First-principles data

Calculations on a (100) slab of SSeTeZn3 (Imm2, No. 44) (6.0 Å film) with HSEsol (remark: doubtful: it includes the strain energy of another functional's geometry) yield a surface energy per unit area of 0.42 J m-2.

Calculations on Nb13Ti3 (Amm2, No. 38) with r2SCAN+SOC yield an electronic DOS in a window of about ±0.4 eV centered on the Fermi energy of 1.455 states/eV per atom.

With SevenNet-0 (machine-learned potential), we obtain for GeO8Si2Sn (P1, No. 1) a v_t (polycrystal) of 2.488 km/s and an elastic Debye temperature θ_D of 315.5 K.

Calculations on a (100) slab of O3SrTc (C2/m, No. 12) (18.2 Å film) with DFT (PBEsol) yield an electron affinity of 3.25 eV.

Calculations on a (11-20) slab of CuNiYZn (R3m, No. 160) (4.1 Å film) with rMS-RPBEl yield a work function Φ of 3.80 eV.

With r2SCAN meta-GGA, we obtain for Hf4MgN5 (I4/m, No. 87) a computed bandgap of 0.00 eV.

With HSE06 hybrid DFT, we obtain for CdZnSSe (Pmn21) a formation energy of -0.84 eV per atom.

Calculations on Cl3Rb (P-1, No. 2) with PBE0-1/3 yield a computed width of the largest electronic gap close to E_F of 5.442 eV and a computed HOMO-LUMO gap of 5.442 eV.

Calculations on a (100) film of Nb3Ru5Ti2 (about 13 Å thick ({211} on the underlying cubic axes), with Ni for the outermost Ru) with HSE06 hybrid DFT yield a work function Φ of 3.86 eV.

Calculations on a substitutional As impurity at the Ge site (AsGe) (9-fold site) in Au2Ge3Sr2 (P21/m, No. 11) (1 in 12) with MS0 (remark: doubtful: it includes the strain energy of another functional's geometry) yield a substitutional energy of -0.44 eV.

With OFR2, we obtain for a substitutional Sn impurity at the Ti site (SnTi) in TiS (titanium monosulfide) (P-6m2, No. 187) (1 in 18) an electronic DOS in a window of about ±0.4 eV centered on the Fermi energy of 0.363 states/eV per atom.

Calculations on MoN (molybdenum mononitride) (P31c, No. 159) with AM05 yield an electronic DOS in a window of about ±0.4 eV centered on the Fermi energy of 0.391 states/eV per atom.

With HSE06 hybrid DFT, we obtain for a neutral vacancy on the Cu sublattice (VCu) (next to 4 Cu, 3 Ga, 3 Sc and 1 Zr) in Cu4Ga2ScZr (P-6m2, No. 187) (32-atom cell) an electronic DOS in a window of about ±0.4 eV centered on the Fermi energy of 0.361 states/eV per atom.

Calculations on a (100) slab of orthorhombic perovskite GaO3Y (11.1 Å film) with DFT (PBEsol) yield an electron affinity of 3.48 eV.

Calculations on a substitutional Al impurity at the Mg site (AlMg) in In3Mg2S8Ti (R-3m, No. 166) (1 in 4) with DFT (PBEsol) yield a unit cell dimension a of 7.511 Å, a c-axis length of 18.36 Å, an average nearest-neighbor distance at the 4-coordinate dopant site of 2.327 Å and a relative change in volume per atom of -1.115 %.

Calculations on Al4LaNb2 (I4/mmm, No. 139) with DFT (PBEsol) yield a formation energy of -0.36 eV per atom.

With r2SCAN meta-GGA, we obtain for Ag3Pd (Pmmn, No. 59) a mean atomic volume of 16.6 A^3/atom.

Calculations on Pt2Al (Pnma) with BLYP yield an electronic DOS in a window of about ±0.4 eV centered on the Fermi energy of 0.358 states/eV per atom.

With HSE06 hybrid DFT, we obtain for a neutral native vanadium interstitial in KO8S2V (R-3, No. 148) (36-atom cell, from the pure elements) (remark: doubtful: it includes the strain energy of another functional's geometry) an E_form of 0.19 eV.

With r2SCAN+D3(BJ), we obtain for HfPt3Se6Te2 (P3m1, No. 156) a unit cell dimension a of 3.807 Å and a c-axis length of 22.32 Å.

Calculations on Cu2MnS4Si (I-42m, No. 121) with r2SCAN meta-GGA yield a bulk elastic modulus of 83 GPa.

Calculations on a (101) slab of FeIn4Ir5 (P4/mmm, No. 123) (11.9 Å film) with DFT (PBEsol) yield a work function Φ of 4.42 eV.

With DFT-LDA, we obtain for a neutral Ga-on-Al antisite defect (GaAl) in AlGa5Sc2 (Pbam, No. 55) (32-atom cell) an electronic DOS in a window of about ±0.4 eV centered on the Fermi energy of 0.380 states/eV per atom.

With r2SCAN meta-GGA, we obtain for AlCGa6N6 (C2, No. 5) (middle pair) (remark: doubtful: the moment doesn't fit the electron count, so bands are partly filled on this k-mesh) a total spin moment per cell of 1.803 Bohr magnetons and a highest spin magnetic moment among all atomic sites of 0.343 Bohr magnetons.

Calculations on C2NbTa (P4/nmm, No. 129) with r2SCAN+SOC (remark: doubtful: it includes the strain energy of another functional's geometry) yield a formation energy of -0.72 eV per atom.

With HSE06 hybrid DFT, we obtain for GaSe6Y3 (Cmc21, No. 36) a density of 5.173 g/cm^3, an average nearest-neighbour interatomic distance of 2.609 Å, a unit cell dimension a of 11.16 Å, a cell parameter along the b axis of 13.87 Å, a c-axis length of 6.722 Å and a nearest-neighbor distance averaged over Se atoms of 2.543 Å.

Calculations on a neutral vacancy on the O sublattice (VO) in In3O2Y9 (P-3m1, No. 164) (28-atom cell) with HSE06 hybrid DFT yield an electronic DOS in a window of about ±0.4 eV centered on the Fermi energy of 0.775 states/eV per atom.

Calculations on a (010) slab of AsCsZn (C2/m, No. 12) (8.3 Å film) with LDA+U yield an electron affinity of 1.89 eV.

With sX-LDA, we obtain for a (10-10) slab of ZnSnF6 (zinc hexafluorostannate) (R-3, No. 148) (7.6 Å film) a VBM depth below vacuum of 10.76 eV.

Calculations on a (10-10) slab of Cu2GePd6 (P-62m, No. 189) (18.8 Å film) with HSE06 hybrid DFT yield an electronic DOS in a window of about ±0.2 eV centered on the Fermi energy of 0.281 states/eV per atom.

Calculations on a (10-10) slab of Ag7Au2 (P-62m, No. 189) (20.6 Å film) with r2SCAN+SOC yield an electronic DOS in a window of about ±0.2 eV centered on the Fermi energy of 0.250 states/eV per atom.

With r2SCAN+SOC, we obtain for V3GaN (Cmcm) an electronic DOS in a window of about ±0.4 eV centered on the Fermi energy of 0.705 states/eV per atom.